Computed values

a (101)-oriented SrBe2P2 surface (space group #139) (thickness t = 10.5 Å) was studied in HSE06, where its mean nearest-neighbour distance equals 2.345 angstrom, its film thickness t from the outermost nuclear positions equals 9.426 angstrom and its shortest interatomic distance d_min equals 2.103 angstrom.
Within PBEsol, C substituting for N (site 2 of 2) in Sc4ZnN3 (space group P63/mmc) (5.56% C) is found to have a density of electronic states g(E) within roughly 0.4 eV on either side of the Fermi level of 0.416 states/eV per atom.
Within HSE06, Cd substituting for Zn (next to 4 Au and 4 Zn) in ZrAuZn2 (space group F-43m) (1 in 16) (remark: doubtful: it includes the strain energy of another functional's geometry) is found to have an energy of substitution of 0.15 eV.
Within HSE06, a (101)-oriented NiCu2Al3 surface (space group #123) (thickness t = 11.2 Å) is found to have an electron work function of 4.17 eV.
a (100)-oriented FePdNi4 surface (space group #12) (thickness t = 3.8 Å) was studied in PBEsol, where its specific surface energy equals 2.54 J/m^2.
A neutral Co monovacancy in MoCoNi2 (space group #139) (36-site supercell) was studied in HSE06, where its density of electronic states g(E) within roughly 0.4 eV on either side of the Fermi level equals 0.557 states/eV per atom.
Within SevenNet-0+D3(BJ) (machine-learned potential), YHBrI (space group #164) is found to have a ΔE_f of -1.64 eV per atom.
Within r2SCAN, a substitutional In impurity at the Sn site in Ag6SnSb (space group #123) (site fraction 1/4) is found to have a lattice parameter a of 4.233 angstrom, a c-axis lattice parameter of 8.509 angstrom, an average distance from the impurity site to the 12 nearest atoms of 2.969 angstrom and a volume change per atom of -0.293 %.